Crystal, Space group, Theory, Bulk modulus B [GPa]
CeRuBiO, P4/nmm, PBEsol, 90